Relaxed structures from a DFT study of Ga on Hf's site next to interstitial H in HfZrO4 (Pc)

They can include metastable forms and reference structures, such as a clean host or a free molecule. Learned potentials proposed many of the starting structures, and made any amorphous part.

A periodic cell (GaHHf23O96Zr24), relaxed in HSE06:
145
Lattice="-5.2703 -10.0914 5.0721 -5.2277 5.0457 -10.1443 5.2845 -5.0457 -10.1443" pbc="T T T"
Zr -0.117 -1.187 -17.743
O -1.359 -4.856 -16.455
O -1.385 0.193 -16.465
O -0.678 -2.182 -15.929
Hf -2.406 -6.221 -15.209
Hf 0.208 -3.865 -15.201
Hf -2.42 -1.182 -15.208
O -3.799 -5.22 -13.967
O -1.161 -4.864 -13.935
O -3.792 -0.177 -13.943
O -1.161 0.179 -13.938
O -4.543 -7.905 -13.41
O -1.911 -7.207 -13.39
O -4.531 -2.867 -13.395
O 0.741 -2.855 -13.406
O -1.893 -2.177 -13.402
Zr -2.779 -8.898 -12.675
Zr -5.386 -6.222 -12.677
Zr -0.119 -6.246 -12.672
Zr -2.754 -3.862 -12.674
Zr 2.497 -3.859 -12.659
Zr -0.123 -1.179 -12.668
Zr -2.753 1.175 -12.67
O -4.045 -10.266 -11.399
O -1.455 -9.931 -11.422
O -4.016 -5.225 -11.416
O 1.238 -5.227 -11.394
O -1.385 -4.861 -11.394
O 3.87 -4.869 -11.395
O -4.01 -0.18 -11.393
O -1.377 0.191 -11.387
O -3.34 -7.894 -10.866
O -0.698 -7.255 -10.877
O -5.957 -7.219 -10.869
O -3.304 -2.857 -10.859
O 1.936 -2.856 -10.864
O -0.684 -2.187 -10.867
O -3.328 2.193 -10.877
O -5.923 -2.183 -10.802
Hf 0.215 -8.944 -10.16
Hf -2.436 -11.268 -10.143
Hf -5.068 -8.91 -10.137
Hf -2.419 -6.231 -10.149
Hf 2.823 -6.227 -10.136
Hf -5.043 -3.871 -10.133
Hf 0.195 -3.872 -10.135
Hf -2.413 -1.178 -10.127
Hf -5.055 1.164 -10.128
O -3.792 -10.266 -8.877
O -1.149 -9.934 -8.891
O -3.795 -5.238 -8.888
O 1.45 -5.231 -8.868
O -6.429 -4.868 -8.883
O -1.167 -4.88 -8.869
O 4.07 -4.864 -8.869
O -3.771 -0.181 -8.859
O -1.153 0.181 -8.852
O -6.362 0.159 -8.819
O -1.888 -12.292 -8.359
O 0.734 -7.952 -8.33
O -4.534 -7.918 -8.327
O -7.164 -7.225 -8.342
O -1.896 -7.233 -8.341
O 3.352 -7.237 -8.343
O -4.506 -2.882 -8.33
O 0.721 -2.86 -8.336
O -7.122 -2.191 -8.251
O -1.88 -2.179 -8.33
O -4.535 2.174 -8.33
Zr -0.107 -11.277 -7.627
Zr -2.757 -8.91 -7.6
Zr 2.51 -8.948 -7.638
Zr -0.118 -6.253 -7.603
Zr -5.39 -6.229 -7.607
Zr -8.022 -3.861 -7.589
Zr -2.747 -3.879 -7.616
Zr 2.486 -3.856 -7.601
Zr -5.342 -1.205 -7.55
Zr -0.128 -1.179 -7.573
Zr -2.761 1.184 -7.592
O 1.246 -10.28 -6.368
O -4.006 -5.234 -6.357
O -4.018 -10.273 -6.327
O -1.38 -9.909 -6.343
O -9.286 -5.234 -6.329
O 1.233 -5.223 -6.326
O -6.645 -4.865 -6.346
O -1.381 -4.857 -6.319
O -4.016 -0.175 -6.305
O -1.414 0.173 -6.301
O -0.704 -12.279 -5.809
O -3.326 -7.907 -5.788
O 1.923 -7.906 -5.798
O -5.958 -7.223 -5.781
O -0.701 -7.238 -5.804
O -8.588 -2.866 -5.773
O -3.331 -2.852 -5.826
O 1.897 -2.814 -5.816
O -5.947 -2.181 -5.757
O -0.695 -2.177 -5.771
O -3.334 2.197 -5.8
Hf 0.175 -13.963 -5.07
Hf -2.433 -11.267 -5.083
Hf -5.068 -8.908 -5.059
Hf 0.205 -8.91 -5.082
Hf -7.722 -6.213 -5.09
Hf -2.433 -6.219 -5.076
Hf -5.05 -3.873 -5.081
Hf 0.185 -3.882 -5.055
Hf -2.454 -1.202 -5.038
O -3.831 -5.233 -3.851
O -3.807 -10.27 -3.801
O -1.2 -9.898 -3.811
O -9.092 -5.226 -3.804
O -1.195 -4.871 -3.773
O -6.484 -4.828 -3.838
O -3.817 -0.168 -3.79
O -1.199 0.16 -3.784
O -1.925 -12.259 -3.272
O -7.205 -7.222 -3.294
O -1.917 -7.229 -3.279
O -4.541 -2.857 -3.301
O 0.713 -2.873 -3.264
O -4.535 -7.901 -3.248
O -1.927 -2.199 -3.244
Zr -2.761 -8.909 -2.584
Zr -5.47 -6.186 -2.614
Zr -0.184 -6.238 -2.476
Zr -2.793 -3.919 -2.483
Zr -0.162 -1.215 -2.512
O -4.2 -5.145 -1.392
O -1.438 -9.872 -1.259
O -4.041 -10.139 -1.246
O -1.46 -4.909 -1.186
H -3.934 -6.907 -0.875
O -3.32 -7.629 -0.66
O -5.945 -7.244 -0.747
O -3.357 -2.845 -0.727
O -0.721 -2.202 -0.716
Hf -2.456 -11.254 0.012
Hf -5.155 -8.934 0.063
Ga -2.164 -6.23 0.25
O -3.729 -5.266 1.158
O -3.838 -10.267 1.264
O -4.572 -7.941 1.834

A periodic cell (GaHHf23O96Zr24, charge -2), relaxed in HSE06:
145
Lattice="-5.2703 -10.0914 5.0721 -5.2277 5.0457 -10.1443 5.2845 -5.0457 -10.1443" pbc="T T T"
Zr -0.114 -1.187 -17.744
O -1.376 -4.863 -16.459
O -1.392 0.188 -16.469
O -0.676 -2.184 -15.929
Hf -2.406 -6.247 -15.22
Hf 0.203 -3.877 -15.216
Hf -2.424 -1.187 -15.214
O -3.785 -5.225 -13.972
O -1.161 0.168 -13.95
O -1.159 -4.87 -13.939
O -3.785 -0.201 -13.943
O -4.519 -7.907 -13.406
O -1.892 -7.231 -13.411
O -4.521 -2.869 -13.402
O 0.74 -2.859 -13.416
O -1.888 -2.189 -13.41
Zr -2.738 -8.924 -12.661
Zr -5.389 -6.227 -12.682
Zr -0.112 -6.23 -12.684
Zr -2.758 -3.867 -12.685
Zr 2.516 -3.864 -12.68
Zr -0.128 -1.184 -12.684
Zr -2.774 1.187 -12.663
O -4.056 -10.265 -11.394
O -1.478 -9.948 -11.366
O -4.015 -5.23 -11.414
O 1.238 -5.207 -11.402
O 3.876 -4.864 -11.399
O -1.39 -4.848 -11.399
O -4.04 -0.197 -11.387
O -1.393 0.164 -11.41
O -3.337 -7.89 -10.865
O -5.973 -7.225 -10.879
O -0.713 -7.232 -10.897
O -3.328 -2.856 -10.87
O -5.994 -2.237 -10.866
O -0.691 -2.192 -10.874
O 1.944 -2.855 -10.848
O -3.315 2.177 -10.839
Hf -2.43 -6.213 -10.15
Hf -2.46 -11.287 -10.122
Hf -5.079 -8.904 -10.146
Hf 0.177 -8.896 -10.138
Hf 2.834 -6.208 -10.122
Hf -5.062 -3.874 -10.143
Hf 0.203 -3.858 -10.135
Hf -2.428 -1.18 -10.137
Hf -5.08 1.154 -10.122
O -3.815 -10.264 -8.873
O -1.174 -9.91 -8.864
O -3.783 -5.228 -8.878
O 1.456 -5.217 -8.863
O -6.386 -4.935 -8.86
O -1.162 -4.875 -8.876
O 4.093 -4.855 -8.867
O -3.789 -0.187 -8.868
O -1.162 0.167 -8.891
O -6.393 0.209 -8.823
O -4.527 -7.919 -8.351
O -1.886 -7.235 -8.362
O -4.526 -2.872 -8.355
O -1.93 -12.237 -8.288
O 0.74 -7.937 -8.32
O -7.159 -7.259 -8.345
O 3.341 -7.216 -8.317
O 0.718 -2.856 -8.326
O -7.156 -2.153 -8.319
O -1.886 -2.183 -8.347
O -4.534 2.185 -8.335
Zr 2.51 -8.965 -7.667
Zr -8.033 -3.905 -7.683
Zr -0.134 -11.259 -7.609
Zr -2.757 -8.91 -7.615
Zr -5.384 -6.256 -7.581
Zr -0.121 -6.235 -7.603
Zr -2.764 -3.855 -7.604
Zr 2.485 -3.843 -7.583
Zr -5.403 -1.194 -7.6
Zr -0.132 -1.156 -7.576
Zr -2.759 1.177 -7.598
O 1.236 -10.267 -6.378
O -1.411 0.149 -6.362
O -4.014 -10.287 -6.335
O -1.386 -9.9 -6.334
O -9.279 -5.24 -6.298
O -4.017 -5.23 -6.342
O 1.227 -5.218 -6.322
O -6.646 -4.876 -6.331
O -1.387 -4.857 -6.33
O -4.037 -0.18 -6.323
O -0.699 -12.266 -5.781
O -3.336 -7.891 -5.844
O 1.929 -7.91 -5.795
O -5.973 -7.262 -5.811
O -0.695 -7.238 -5.831
O -8.586 -2.853 -5.793
O -3.327 -2.848 -5.826
O 1.906 -2.82 -5.783
O -5.954 -2.197 -5.789
O -0.694 -2.188 -5.781
O -3.355 2.187 -5.801
Hf 0.213 -13.953 -5.074
Hf -2.432 -11.26 -5.065
Hf -5.066 -8.933 -5.09
Hf 0.2 -8.905 -5.079
Hf -2.439 -6.21 -5.089
Hf -5.065 -3.889 -5.05
Hf -2.437 -1.163 -5.066
Hf -7.685 -6.219 -5.05
Hf 0.187 -3.871 -5.038
O -3.805 -10.263 -3.791
O -1.176 -9.917 -3.815
O -9.06 -5.223 -3.785
O -3.776 -5.226 -3.83
O -6.413 -4.89 -3.775
O -1.189 -4.873 -3.783
O -3.82 -0.162 -3.805
O -1.207 0.221 -3.82
O -4.545 -7.917 -3.364
O -1.875 -7.255 -3.365
O -1.926 -12.265 -3.263
O -4.533 -2.819 -3.323
O -1.933 -2.17 -3.266
O -7.166 -7.24 -3.242
O 0.66 -2.956 -3.194
Zr -2.781 -8.833 -2.533
Zr -0.199 -6.237 -2.491
Zr -2.795 -3.883 -2.482
Zr -0.191 -1.202 -2.517
Zr -5.349 -6.303 -2.426
O -4.255 -4.949 -1.422
O -1.416 -9.881 -1.268
O -4.009 -10.19 -1.238
O -1.512 -4.949 -1.2
O -3.5 -7.479 -1.033
O -3.363 -2.788 -0.706
O -0.739 -2.217 -0.695
O -6.013 -7.267 -0.65
Hf -2.47 -11.21 0.023
Hf -4.925 -8.856 0.096
Ga -2.377 -6.34 0.09
H -2.988 -8.834 0.524
O -3.781 -5.278 1.133
O -3.952 -10.524 1.362
O -4.61 -7.962 1.918

A periodic cell (GaHHf23O96Zr24), relaxed in DD-r2SCAN (20.5% exact exchange):
145
Lattice="-5.2573 -10.0683 5.0593 -5.2122 5.0342 -10.1186 5.2723 -5.0342 -10.1186" pbc="T T T"
Zr -0.111 -1.183 -17.698
O -1.342 -4.842 -16.414
O -1.369 0.196 -16.423
O -0.668 -2.173 -15.875
Hf -2.396 -6.205 -15.171
Hf 0.212 -3.858 -15.163
Hf -2.41 -1.177 -15.169
O -3.792 -5.216 -13.934
O -1.162 -4.846 -13.903
O -3.786 -0.186 -13.909
O -1.162 0.186 -13.905
O -4.535 -7.898 -13.365
O 0.735 -2.86 -13.361
O -1.892 -2.161 -13.357
O -1.91 -7.18 -13.347
O -4.524 -2.872 -13.349
Zr -2.766 -8.879 -12.644
Zr -5.367 -6.207 -12.645
Zr -0.114 -6.23 -12.641
Zr -2.742 -3.855 -12.642
Zr 2.496 -3.851 -12.627
Zr -0.118 -1.175 -12.636
Zr -2.742 1.17 -12.638
O -4.022 -10.247 -11.369
O -1.439 -9.905 -11.391
O -3.994 -5.217 -11.385
O 1.246 -5.218 -11.364
O 3.872 -4.854 -11.366
O -1.37 -4.847 -11.365
O -3.989 -0.184 -11.362
O -1.362 0.194 -11.357
O -3.325 -7.88 -10.825
O -5.935 -7.199 -10.827
O -0.69 -7.235 -10.838
O -3.291 -2.854 -10.818
O 1.938 -2.854 -10.822
O -5.906 -2.172 -10.756
O -0.676 -2.179 -10.827
O -3.312 2.184 -10.836
Hf -2.426 -11.24 -10.118
Hf -5.051 -8.893 -10.111
Hf 0.217 -8.927 -10.135
Hf -2.41 -6.214 -10.123
Hf 2.819 -6.211 -10.111
Hf -5.028 -3.863 -10.108
Hf 0.197 -3.866 -10.109
Hf -2.404 -1.173 -10.102
Hf -5.041 1.158 -10.101
O -3.787 -10.25 -8.856
O -1.151 -9.904 -8.87
O -3.791 -5.234 -8.868
O -6.418 -4.849 -8.862
O 1.442 -5.228 -8.848
O -1.169 -4.863 -8.849
O 4.055 -4.846 -8.849
O -3.766 -0.189 -8.839
O -6.352 0.161 -8.802
O -1.155 0.187 -8.832
O -1.887 -12.252 -8.327
O -4.527 -7.912 -8.294
O 0.727 -7.948 -8.298
O -7.15 -7.198 -8.31
O -1.896 -7.206 -8.309
O 3.339 -7.211 -8.312
O -4.501 -2.888 -8.298
O 0.714 -2.865 -8.305
O -1.879 -2.164 -8.299
O -4.529 2.157 -8.298
O -7.11 -2.175 -8.222
Zr -0.101 -11.25 -7.61
Zr -2.745 -8.892 -7.581
Zr 2.508 -8.93 -7.62
Zr -5.371 -6.214 -7.588
Zr -0.114 -6.239 -7.584
Zr -7.996 -3.854 -7.569
Zr -2.736 -3.872 -7.597
Zr 2.483 -3.85 -7.583
Zr -0.123 -1.175 -7.554
Zr -2.75 1.18 -7.573
Zr -5.325 -1.201 -7.533
O 1.254 -10.261 -6.351
O -3.996 -10.254 -6.31
O -1.365 -9.883 -6.327
O -9.251 -5.225 -6.312
O -3.984 -5.227 -6.34
O 1.241 -5.215 -6.309
O -6.616 -4.851 -6.327
O -1.366 -4.843 -6.304
O -3.995 -0.179 -6.288
O -1.399 0.175 -6.285
O -0.696 -12.247 -5.782
O -3.311 -7.894 -5.759
O 1.924 -7.892 -5.77
O -5.936 -7.203 -5.752
O -0.693 -7.218 -5.777
O -3.317 -2.85 -5.799
O 1.897 -2.812 -5.788
O -3.32 2.188 -5.772
O -8.559 -2.863 -5.745
O -5.926 -2.172 -5.73
O -0.687 -2.169 -5.743
Hf 0.176 -13.933 -5.057
Hf -2.424 -11.239 -5.069
Hf 0.205 -8.893 -5.069
Hf -7.699 -6.198 -5.075
Hf -2.424 -6.203 -5.063
Hf -5.035 -3.866 -5.069
Hf -5.052 -8.891 -5.046
Hf 0.186 -3.876 -5.042
Hf -2.445 -1.198 -5.026
O -3.803 -10.254 -3.792
O -1.202 -9.869 -3.805
O -9.073 -5.222 -3.797
O -3.826 -5.229 -3.843
O -1.197 -4.853 -3.766
O -6.471 -4.811 -3.829
O -3.812 -0.175 -3.783
O -1.201 0.168 -3.777
O -1.925 -12.221 -3.252
O -7.193 -7.195 -3.274
O -1.917 -7.202 -3.261
O -4.534 -2.861 -3.283
O -4.53 -7.893 -3.228
O 0.706 -2.878 -3.245
O -1.927 -2.184 -3.226
Zr -2.751 -8.888 -2.576
Zr -5.451 -6.171 -2.606
Zr -0.182 -6.222 -2.469
Zr -2.783 -3.911 -2.477
Zr -0.158 -1.21 -2.507
O -4.179 -5.137 -1.385
O -1.423 -9.846 -1.254
O -4.02 -10.121 -1.24
O -1.45 -4.896 -1.181
H -3.925 -6.9 -0.855
O -5.925 -7.224 -0.731
O -3.344 -2.841 -0.712
O -0.714 -2.194 -0.702
O -3.307 -7.616 -0.646
Hf -2.449 -11.226 0.012
Hf -5.139 -8.917 0.061
Ga -2.161 -6.215 0.252
O -3.723 -5.265 1.15
O -3.834 -10.252 1.26
O -4.566 -7.933 1.838

A periodic cell (GaHHf23O96Zr24, charge -2), relaxed in DD-r2SCAN (20.5% exact exchange):
145
Lattice="-5.2573 -10.0683 5.0593 -5.2122 5.0342 -10.1186 5.2723 -5.0342 -10.1186" pbc="T T T"
Zr -0.111 -1.185 -17.697
O -1.361 -4.848 -16.418
O -1.379 0.189 -16.424
O -0.669 -2.176 -15.872
Hf -2.399 -6.23 -15.181
Hf 0.205 -3.871 -15.177
Hf -2.417 -1.183 -15.173
O -3.782 -5.222 -13.937
O -1.163 -4.852 -13.906
O -3.784 -0.21 -13.907
O -1.165 0.174 -13.915
O -4.513 -7.902 -13.359
O -1.894 -7.203 -13.365
O -4.517 -2.874 -13.354
O 0.731 -2.865 -13.369
O -1.891 -2.174 -13.362
Zr -0.11 -6.214 -12.651
Zr -2.749 -3.861 -12.651
Zr -0.126 -1.182 -12.651
Zr -2.728 -8.907 -12.628
Zr -5.372 -6.213 -12.649
Zr 2.512 -3.856 -12.646
Zr -2.764 1.18 -12.628
O -4.036 -10.246 -11.362
O -3.996 -5.223 -11.382
O 1.244 -5.2 -11.371
O -1.378 -4.834 -11.368
O 3.875 -4.849 -11.367
O -4.02 -0.202 -11.355
O -1.381 0.166 -11.378
O -1.465 -9.923 -11.334
O -0.707 -7.212 -10.857
O -3.324 -7.878 -10.823
O -5.953 -7.208 -10.838
O -3.317 -2.854 -10.827
O 1.942 -2.854 -10.804
O -5.981 -2.227 -10.817
O -0.685 -2.185 -10.831
O -3.303 2.167 -10.796
Hf -2.453 -11.259 -10.095
Hf -5.065 -8.888 -10.119
Hf 0.175 -8.878 -10.11
Hf -2.424 -6.198 -10.123
Hf 2.826 -6.191 -10.095
Hf -5.05 -3.868 -10.114
Hf 0.203 -3.853 -10.107
Hf -2.422 -1.177 -10.109
Hf -5.067 1.146 -10.096
O -3.813 -10.249 -8.851
O -3.779 -5.225 -8.855
O -1.166 -4.857 -8.854
O -1.166 0.173 -8.868
O -1.179 -9.882 -8.842
O 1.445 -5.214 -8.841
O -6.373 -4.921 -8.837
O 4.074 -4.838 -8.844
O -3.787 -0.196 -8.846
O -6.387 0.205 -8.809
O -1.934 -12.198 -8.253
O -4.521 -7.914 -8.318
O 0.73 -7.933 -8.285
O -7.146 -7.234 -8.312
O -1.888 -7.209 -8.33
O 3.325 -7.192 -8.284
O -4.522 -2.878 -8.32
O 0.709 -2.862 -8.293
O -1.887 -2.167 -8.313
O -7.146 -2.139 -8.284
O -4.531 2.165 -8.301
Zr -8.009 -3.897 -7.659
Zr -0.13 -11.234 -7.591
Zr -2.749 -8.893 -7.594
Zr 2.504 -8.947 -7.647
Zr -5.366 -6.241 -7.56
Zr -0.12 -6.221 -7.582
Zr -2.754 -3.848 -7.583
Zr 2.48 -3.838 -7.564
Zr -5.387 -1.191 -7.58
Zr -0.128 -1.153 -7.555
Zr -2.749 1.172 -7.577
O 1.243 -10.25 -6.358
O -3.995 -10.268 -6.317
O -1.374 -9.875 -6.315
O -9.246 -5.233 -6.281
O -3.998 -5.221 -6.321
O 1.232 -5.211 -6.303
O -6.619 -4.862 -6.311
O -1.374 -4.844 -6.312
O -4.016 -0.185 -6.306
O -1.393 0.157 -6.338
O -0.693 -12.235 -5.751
O -3.325 -7.877 -5.816
O 1.927 -7.898 -5.765
O -5.955 -7.243 -5.783
O -0.69 -7.219 -5.802
O -8.56 -2.852 -5.763
O -3.314 -2.846 -5.796
O 1.904 -2.82 -5.754
O -5.935 -2.189 -5.76
O -0.689 -2.18 -5.752
O -3.343 2.178 -5.772
Hf 0.211 -13.925 -5.06
Hf -2.426 -11.233 -5.052
Hf -5.054 -8.915 -5.076
Hf 0.197 -8.889 -5.064
Hf -2.433 -6.195 -5.074
Hf -2.429 -1.158 -5.051
Hf -7.663 -6.205 -5.034
Hf -5.052 -3.882 -5.035
Hf 0.185 -3.866 -5.024
O -3.803 -10.25 -3.782
O -1.182 -9.887 -3.804
O -9.045 -5.221 -3.776
O -3.775 -5.226 -3.816
O -6.404 -4.871 -3.764
O -1.195 -4.855 -3.775
O -3.817 -0.169 -3.796
O -1.209 0.226 -3.81
O -4.541 -7.912 -3.346
O -1.875 -7.23 -3.348
O -4.527 -2.822 -3.304
O -1.928 -12.227 -3.243
O -7.153 -7.213 -3.22
O 0.65 -2.96 -3.174
O -1.936 -2.154 -3.246
Zr -2.773 -8.815 -2.526
Zr -0.2 -6.221 -2.481
Zr -2.787 -3.874 -2.474
Zr -0.188 -1.2 -2.508
Zr -5.329 -6.289 -2.414
O -4.238 -4.938 -1.41
O -1.406 -9.856 -1.26
O -3.99 -10.169 -1.232
O -1.502 -4.934 -1.195
O -3.491 -7.454 -1.027
O -3.352 -2.786 -0.688
O -0.734 -2.208 -0.678
O -5.996 -7.246 -0.629
Hf -2.463 -11.189 0.026
Hf -4.915 -8.839 0.097
Ga -2.372 -6.323 0.096
H -2.988 -8.805 0.531
O -3.779 -5.278 1.129
O -3.947 -10.506 1.351
O -4.611 -7.958 1.927
